DFT results

wurtzite CoO(0001) with 5.7 bridging OH per nm² (a model of native cobalt oxide), tetrakis(dimethylamido)hafnium adsorbed on a full inhibitor layer of (dimethylamino)trimethylsilane (bound by SiMe3(NMe2) + H* → SiC3H9* + C2H7N; 2.8 per nm²), less one molecule per cell,, 1.40 nm² surface unit cell, gas-phase pressure of 10 Pa; transition-state theory on rev-vdW-DF2//r²SCAN+rVV10 (remark: not checked against measurements; this method nearly closes the oxide's gap; with estimated vibrations); log₁₀ of the equilibrium fractional surface coverage of the undissociated molecule at 250 °C, reactions excluded: -18.6
clean (0001) facet of Co, reaction [C4H7O]* + Ru(tmm)(CO)3 → [C4H7O]Ru(tmm)(CO)2* + CO (Ru(tmm)(CO)3 = tricarbonyl(trimethylenemethane)ruthenium) at a full inhibitor layer of butanal (bound by butanal → C4H7O* + ½ H2; 6.1 per nm²), less one molecule per cell,, 1.47 nm² surface unit cell, gas-phase pressure of 10 Pa; transition-state theory on optB88-vdW//r²SCAN+rVV10 (remark: not checked against measurements; a structure isn't fully relaxed; from a constrained structure, not a true saddle; the final products' energy is unknown; the reference layer relaxed to a lower form; with estimated vibrations); log10(r_net / s⁻¹) per site at 150 °C, competing reactions neglected: -40.8; log10(r_net / s⁻¹) per site at 250 °C, competing reactions neglected: -33.2; log10(r_net / s⁻¹) per site at 350 °C, competing reactions neglected: -28.1
amorphous MoO3 with 4.1 OH per nm² (a model of molybdenum's native oxide), reaction Ru(EtCp)2 → C14H17Ru* + H* (by C-H scission; Ru(EtCp)2 = bis(ethylcyclopentadienyl)ruthenium) at a full inhibitor layer of pyridine (bound by pyridine → C5H4N* + H*; 2.0 per nm²), 1.46 nm² cell, gas at 10 Pa; transition-state theory on r²SCAN+rVV10 (remark: not checked against measurements; a higher saddle may lie on the way; a structure isn't fully relaxed; from a constrained structure, not a true saddle; its electronic state is in doubt; one patch of a glass that a learned potential made; the product can fall back, so it assumes a further step that takes 1 s; with estimated vibrations); log10(r_net / s⁻¹) per site at 150 °C, competing reactions neglected: -34.5; log10(r_net / s⁻¹) per site at 250 °C, competing reactions neglected: -28.2; log10(r_net / s⁻¹) per site at 350 °C, competing reactions neglected: -25.3
amorphous Al2O3 with 7.2×10¹⁴ OH/cm², MoO2Cl2 adsorbed on a full inhibitor layer of (dimethylamino)dimethyl(3,3,3-trifluoropropyl)silane (bound by SiMe2(C2H4CF3)(NMe2) + H* → SiC5H10F3* + C2H7N; 1.8 per nm²), less one molecule per cell,, simulation cell cross-section 1.11 nm²; r²SCAN+rVV10 (remark: not checked against measurements; one patch of a glass that a learned potential made; the slab has a lower form); adsorption energy for molecular (undissociated) adsorption, negative if favourable: -1.52 eV
amorphous SiO2 with 4.1 OH per nm², reaction O-[C3H9Si]* + ZrCp(NMe2)3 → O-Zr(C5H5)(NMe2)2* + [C3H9Si]NMe2 (ZrCp(NMe2)3 = (cyclopentadienyl)tris(dimethylamido)zirconium) at a full inhibitor layer of (dimethylamino)trimethylsilane (bound by SiMe3(NMe2) + H* → SiC3H9* + C2H7N; 2.8 per nm²), less one molecule per cell,, 1.45 nm² cell; optB88-vdW//r²SCAN+rVV10 (remark: not checked against measurements; one patch of a glass that a learned potential made; the slab has a lower form); ΔE, separated reactants → separated products: 0.16 eV
bare TiN(100), reaction [CH3S]* + Mo(CO)6 → [CH3S]Mo(CO)5* + CO at a full inhibitor layer of methanethiol (bound by MeSH → CH3S* + ½ H2; 6.2 per nm²), 1.78 nm² cell, gas at 10 Pa; transition-state theory on r²SCAN+rVV10 (remark: not checked against measurements; from a constrained structure, not a true saddle; with estimated vibrations); log10(r_net / s⁻¹) per site at 150 °C, competing reactions neglected: -17.2; log10(r_net / s⁻¹) per site at 250 °C, competing reactions neglected: -14.3; log10(r_net / s⁻¹) per site at 350 °C, competing reactions neglected: -12.3
bare Ru(0001), reaction Ta(NMe2)5 → Ta(NMe2)4* + NMe2* (Ta(NMe2)5 = pentakis(dimethylamido)tantalum) at a full inhibitor layer of bis(dimethylamino)dimethylsilane (bound by SiMe2(NMe2)2 → SiC6H17N2* + ½ H2; 1.9 per nm²), less one molecule per cell,, 1.57 nm² cell, gas at 10 Pa; transition-state theory on rev-vdW-DF2//r²SCAN+rVV10 (remark: not checked against measurements; from a constrained structure, not a true saddle; the inhibitors move aside, over an unknown barrier; the top may be a constrained point on the way into the layer; with estimated vibrations); log10(r_net / s⁻¹) per site at 150 °C, competing reactions neglected: -14.6; log10(r_net / s⁻¹) per site at 250 °C, competing reactions neglected: -13.1; log10(r_net / s⁻¹) per site at 350 °C, competing reactions neglected: -12.2
clean (111) facet of Cu, bis(ethylcyclopentadienyl)ruthenium adsorbed on a full inhibitor layer of butyl(dimethylamino)dimethylsilane (bound by SiMe2(nBu)(NMe2) → SiC8H20N* + ½ H2; 1.3 per nm²), simulation cell cross-section 1.48 nm²; r²SCAN+rVV10; shortest intermolecular H···H contact (molecule to inhibitor): 2.16 Å; Ru height of the precursor above the pristine layer's top heavy atom: 0.9 Å; net Bader charge of the adsorbed molecule: -0.02 e